Simulation summary

SrZnPH (P4/nmm, tetragonal) was studied in DFT-r2SCAN, where its mean atomic volume equals 17.9 A^3/atom.